{"formula": "BaScGeF", "sg": "P4/nmm", "xc": "HSE06 hybrid DFT", "computed minimum direct band gap [eV]": 1.430}
{"formula": "Cu2InGaSe4", "sg": "I-4", "xc": "HSE06 hybrid DFT", "computed minimum direct band gap [eV]": 2.406}
{"formula": "Pb4MgSe4Te", "sg": "Imm2", "case": "lattice parameters set to Hg4MgSe4Te values", "xc": "HSE06 hybrid DFT", "remark": "doubtful", "computed minimum direct band gap [eV]": 0.259}
{"formula": "Sc3CuO6", "sg": "P-1", "case": "biaxially strained by +3% in the (010) plane", "xc": "DD-r²SCANH", "computed minimum direct band gap [eV]": 2.456}
{"formula": "Sr3VPO8", "sg": "R3m", "case": "pressurized to 10 GPa", "xc": "PBE0", "computed minimum direct band gap [eV]": 6.663}
{"formula": "BaHfV2O8", "sg": "P-3m1", "case": "biaxially strained by +2% in the (10-10) plane", "xc": "HSE06 hybrid DFT", "computed minimum direct band gap [eV]": 4.538}
{"formula": "CsBi2F7", "sg": "Cmmm", "xc": "HSE06 hybrid DFT", "computed minimum direct band gap [eV]": 4.917}
{"formula": "Ag6TeO6", "sg": "R-3", "xc": "HSE06 hybrid DFT", "remark": "doubtful: it relaxed to a cell whose proportions differ from the given one's by over 8%", "computed minimum direct band gap [eV]": 1.783, "hole effective mass (harmonic mean over directions) [m_e]": 1.505}
{"formula": "CdAl4P4Se", "sg": "R3m", "xc": "vdW-DF-cx", "computed minimum direct band gap [eV]": 2.187}
{"formula": "CdPbSSe", "sg": "P-6m2", "xc": "rVV10", "computed minimum direct band gap [eV]": 0.541}
{"formula": "Ge2N2O", "sg": "Cmc2_1", "case": "biaxially strained by +0.8% in the (001) plane", "xc": "DD-RSH-CAM", "computed minimum direct band gap [eV]": 5.755}
{"formula": "ZrTi2O6", "sg": "Cm", "case": "pressurized to 7.5 GPa", "xc": "HSE06 hybrid DFT", "computed minimum direct band gap [eV]": 4.804}
{"formula": "Ag2SiS3", "sg": "Cmc21", "xc": "rMGGAC", "computed minimum direct band gap [eV]": 2.622}
{"formula": "Pb2ZnSe3", "sg": "Cc", "xc": "DD-PBE0", "computed minimum direct band gap [eV]": 1.980}
{"formula": "SnGeO4", "sg": "I-4m2", "case": "-2.4% biaxial (001) strain at constant perpendicular cell length", "xc": "GW (G₀W₀@r²SCAN)", "computed minimum direct band gap [eV]": 4.828}
{"formula": "zinc-blende CdSe", "sg": "F-43m", "xc": "M08-HX", "computed minimum direct band gap [eV]": 3.752, "measured": "band gap = 1.7 eV (zincblende, 300 K)"}